Calculated properties

formula & space group & case & theory & remark & result \\
\hline
Ag2CuAl & P2/m & neutral Cu vacancy, 32-atom cell & DFT-PBEsol & - & N(E) within ~0.4 eV of EF 0.289 states/eV per atom \\
HfTiN (11-20) surface & P3m1, No. 156 & 15.5 Å slab & HSEsol & - & N(E) within ~0.2 eV of EF 0.495 states/eV per atom \\
orthorhombic AgCNS & - & substitutional Se on the Ag site, 1 of 8 replaced & optB88-vdW & doubtful: it includes the strain energy of another functional's geometry & substitution energy E_sub 1.46 eV \\
Ga8PGeAs5Sb & P1 & middle pair & DFT-HSE06 & doubtful: it includes the strain energy of another functional's geometry & energy change ΔE on forming the pair from isolated defects -0.049 eV \\
Ge3Si & Pmm2 & (010) surface, 6.5 Å film, hydrogen-capped & GW (G₀W₀@r²SCAN) & - & theoretical direct gap Eg,dir 2.102 eV \\
Mn5Al8 & R3m, No. 160 & substitutional Ni on the Mn site (next to 8 Al and 4 Mn), 1 of 10 replaced & DFT-PBEsol & doubtful & net magnetic moment of the simulation cell (spin only) 0.000 Bohr magnetons; max. atomic spin moment ms 0.000 Bohr magnetons \\
iron diboride & - & (10-10) surface slab, slab thickness of about 10 Å & DFT (LDA) & - & N(E) within ~0.2 eV of EF 0.417 states/eV per atom; spin polarization near the Fermi level -7.01 %; max. atomic spin moment ms 0.574 Bohr magnetons \\
Sc3AuAl2 & P4/mmm, No. 123 & - & DFT-r2SCAN & - & enthalpy of formation -0.61 eV per atom \\